C3H6N10O (#14); r²SCAN+rVV10; hole mass (along b): 4.6 m_e; hole mass (along a): 8.7 m_e
CuMnAsS4 (Imma); r²SCAN; net magnetic moment: 0.43 μB per atom